Simulation summary

r2SCAN+rVV10 predicts that Hf₀.₅Zr₀.₅O₂:Al,Cl (P21/c monoclinic) with 6.25% cation-site Al and 3.12% anion-site Cl (fully relaxed, single Hf₁₅Zr₁₅Al₂O₆₂Cl₂ SQS) has a density of 7.639 g/cm^3 and an effective frequency of the polar phonons of 338 cm⁻¹.
GGA-PBEsol gives amorphous Ni60Al15O25 (melt-quenched, begun with parallel moments) (remark: its elements have begun to separate, so it may depend on the cell's size; a learned potential made the glass) a density of 6.48 g/cm^3.